Simulation summary

Within r²SCAN+rVV10, w-ZnO:Mg with Mg at 58.3% of cation sites (stress-free, one quasi-random Mg28Zn20O48 cell, uniform polarization reversal through the layered hexagonal structure) (remark: not checked against measurements) is found to have a switching barrier E_b of 23.6 meV per formula unit and an energy of the polarization-reversed state with respect to the starting state, for a fixed dopant arrangement of -0.1 meV per formula unit. Within HSE06, the point defect B_i in As2Se3 in C2/m is found to have a closest boron–arsenic distance, charge state +3 of 2.03 Å, a closest boron–selenium distance, charge state +1 of 2.04 Å and a closest boron–selenium distance, charge state -3 of 2.05 Å. W on Ni's site in NiSi2 in Fm-3m was studied in LAK + defect scattering theory (remark: not checked against measurements; the real crystal may never be dilute in its defects), where its residual resistivity per atomic percent in the dilute limit equals 26.7 μΩ cm per at.%. Within r²SCAN+rVV10, tetragonal (P42/nmc) HfO2 with Sn on 3.12% of the cation sites (stress-free, one quasi-random Hf31SnO64 cell) (remark: this method missed its lab check; functionals disagree widely) is found to have a direction-averaged clamped-strain static permittivity of 88.2, an ε_min^S (static, smallest principal value) of 17.0, an intermediate principal static dielectric constant at constant strain of 110.8 and a highest principal static k value at fixed strain of 136.8. the monoclinic P21/c phase of ZrO2 with 3.12% uncompensated vacancies on the O sublattice (clamped to the polar phase's (111) plane at +2% biaxial strain, in its own lowest orientation, Zr32O62 cell) was studied in r²SCAN (remark: not checked against measurements), where its smallest of the three pseudocubic lattice parameters equals 4.978 Å, its pseudocubic lattice parameter b_pc, with a_pc ≤ b_pc ≤ c_pc equals 5.142 Å and its longest pseudocubic lattice constant equals 5.350 Å. Within r²SCAN+rVV10, the band of the symmetric C-H stretch of CH3 bonded to C (one mode per cell) at the reacting site after the step O-H* + Ru(EtCp)(dmpd) → O-Ru(EtCp)* + Hdmpd (dmpd = 2,4-dimethylpentadienyl) on α-cristobalite SiO2(101) with 4.9 single silanols per nm² (1.6 nm² cell) (remark: not checked against measurements; the product may have lower forms) is found to have a surface-normal component of the infrared intensity per cell of 1.4 km/mol. P42/nmc tetragonal Hf0.5Zr0.5O2, Y on 6.25% of cation sites, compensating O vacancies on 1.56% of O sites (clamped to the polar phase's (111) plane at 0% biaxial strain, in its own lowest orientation, one quasi-random Hf15Zr15Y2O63 cell) was studied in HSE06 on r²SCAN+rVV10 geometries (remark: not checked against measurements), where its highest occupied electronic level measured from that of the polar Pca2_1 film, with energies lined up at the anions equals -0.13 eV and its CBM position referenced to the CBM of the polar Pca21 film, using anion alignment equals 0.80 eV. Within a mean-field microkinetic model on r²SCAN+rVV10//rev-vdW-DF2 (worse than guessing on published processes), the thermal ALD recipe for Ru on Ru(0001) (Ru(acac)3 dose, purge, Zn(C2H5)2 dose, purge) (doses: 10 Pa for 2 s then 100 Pa for 10 s, with 5 s purges, acac: acetylacetonate) (remark: this model missed its lab check; the model has no sink for the precursor's carbon, so any that stays limits growth; the cycles deposit an excess of the co-reactant's metal, with solid C favoured; the co-reactant alone keeps depositing its own metal; the outcome rests on a by-product's vapour pressure, which is very unsure) is found to have a net Ru GPC at 200 °C of 0.00 atoms/nm², a net Ru GPC at 300 °C of 0.00 atoms/nm² and a net Ru GPC at 400 °C of 0.00 atoms/nm². Within r²SCAN+rVV10, the reaction Si-Si + HF → Si-F + H-Si of one molecule with one Si-Si bond in amorphous SiC:H dielectric whose H atomic fraction is 42% (represented by Si40C44H60) (at one 2.4 Å bond picked for a low transition state, with the attacked Si bonded to 3 C and 1 Si, and the leaving Si to 3 C and 1 Si at angles of 96°, 101° and 118° to the bond) (remark: the glass is a bond-switching model; other bonds change too) is found to have a ΔE_ZPE at the TS (vs. free gas + empty glass) of -0.05 eV. Within r²SCAN-D4//ωB97X-D3(BJ), the electron-induced heterolytic cleavage AlI2 → AlI⁺ + I⁻ in the gas phase (remark: not checked against measurements) is found to have a thermochemical reaction threshold ΔE(0 K) of 7.49 eV. gaseous TaCl3(OH)⁻ (singlet, anion of: trichloro(hydroxo)tantalum) was studied in ωB97X-D3(BJ), where its ∠(Cl–Ta–O)_max equals 174 °. Within r²SCAN+rVV10, the reaction O-H* + MoCl5 → O-MoCl4* + HCl at a full inhibitor layer of 3-hexyne (bound by hexyne + H* → C6H11*; 2.5 per nm²), less one molecule per cell, on a-HfO2 (6.7 OH/nm²) (1.19 nm² cell) (remark: not checked against measurements; one patch of a glass that a learned potential made) is found to have a ΔE_r for non-interacting reactants going to non-interacting products of -1.23 eV.